Ir8KNaSi8Sr3 (space group I4mm) | r2SCAN+rVV10 | bulk modulus B_0 74 GPa